MACE-MPA-0 (machine-learned potential) predicts that a neutral Ir-on-Fe antisite in Fe2Ir9Rh [P4/mmm] (48-atom cell, from the pure elements) has a formation energy E$_{f}$ of 0.09 eV. MACE-MPA-0 (machine-learned potential) predicts that a Fe atom occupying a Pt lattice site in PtAuAgZn [P4mm] (1 out of 8) has a substitution energy of 1.16 eV. HSE06 predicts that LaNbMnGe$_{2}$ [I$\bar{4}$m2] (remark: doubtful: it includes the strain energy of another functional's geometry) has an E$_{f}$ of -0.55 eV per atom. HSE06 gives H$_{4}$Mn$_{2}$P$_{2}$SO$_{9}$ [P1] (pair in the middle configuration) (remark: not the ground state) a calculated HOMO-LUMO energy gap ΔE$_{HL}$ of 2.208 eV, a total spin magnetic moment of the cell of 16 μB and a largest atomic spin magnetic moment of 3.488 μB. r2SCAN predicts that a sheet of CrMnSe4 [P2/m] (2 layers) has a net spin moment of 0.87 μB/atom. OFR2 predicts that a neutral Hf antisite on the Y site in Y$_{2}$HfIr$_{3}$ [P4/mmm] (pure-element reservoirs, 24-atom supercell) (remark: doubtful: it includes the strain energy of another functional's geometry) has a formation energy E$_{f}$ of 0.15 eV. HSE06 gives Cd substituting for Cu in CuSnSb [F-43m] (1 in 8) (remark: doubtful: it includes the strain energy of another functional's geometry) a substitution energy of 0.45 eV. DSH predicts that a Sb atom occupying a Se lattice site in Cd$_{3}$SeTe$_{2}$ [Cc] (1 out of 6) has a calculated largest energy gap near the Fermi level of 1.001 eV and a calculated HOMO-LUMO energy gap ΔE$_{HL}$ of 0.000 eV.